gas-phase DEA reaction SiClBr3 + e⁻ → SiClBr2 + Br⁻ | ωB97M-V//ωB97X-D3(BJ) (remark: not checked against measurements) | Eth (thermochemical, 0 K): 0.57 eV
gas-phase ion-pair formation e⁻ + WO2(NMe2)2 → WO(NMe2)2⁺ + O⁻ + e⁻ | r2SCAN-D4//ωB97X-D3(BJ) (remark: not checked against measurements) | Eth (thermochemical, 0 K): 12.07 eV